Computed values

HSE06 on r²SCAN geometries gives an O atom (bonded to 4 Zn; 2.84 Å from the defect) at interstitial H (charge -1; as H on metal; nearest metals Zn at 1.6 Å, Zn at 1.7 Å, Zn at 2.7 Å, Zn at 2.9 Å and Zn at 3.0 Å) in amorphous gallium zinc oxide with an atomic Ga:Zn ratio of 1:5 (remark: such values missed their lab check; a learned potential made the glass; usually not the lowest form at this charge; includes a lasting rearrangement of the glass) a nuclear quadrupole coupling constant C_Q of ¹⁷O of 3.10 MHz.
HSE predicts that the nitrogen vacancy with an added fluorine atom near the interface of SiO$_{2}$ deposited on the polar faces of GaN (interface 1 (SiO$_{2}$ on Ga-polar GaN(0001)), 3.9 Å into the GaN) (remark: one site in one model; this method missed its lab check) has a defect transition level (+2/0) above E$_{V}$ of GaN of 2.52 eV.
LDA predicts that Zr-doped SrTiO$_{3}$ perovskite (1 Zr replacing Ti per 4 f.u.) ((111) film clamped to the lattice of SrRuO3, space group P1, pseudocubic axes a ≤ b ≤ c) (remark: the same calculation in r2SCAN+rVV10 missed its lab check; for one orientation of the dopants; the cell is polar, so this may be a frozen ferroelectric's response; r2SCAN+rVV10 missed a lab check of how strain shifts anatase's soft mode; omits the quantum motion that keeps real SrTiO3 non-polar) has a ratio of the soft-mode dielectric strength to the ionic permittivity along c of 0.18.
r²SCAN+rVV10 gives the band of the C-H stretch of CH2 bonded to C and N (the lower in wavenumber of 2 such; 3 modes per cell) at the reacting site after the step O-H* + Hf(NEt2)4 → O-Hf(NEt2)3* + HNEt2 on alpha-cristobalite SiO$_{2}$ (101) surface carrying 4.9 × 10¹⁴ single silanols/cm² (simulation cell of 1.6 nm²) (remark: not checked against measurements; the product may have lower forms) a surface-normal component of the infrared intensity per cell of 80 km/mol.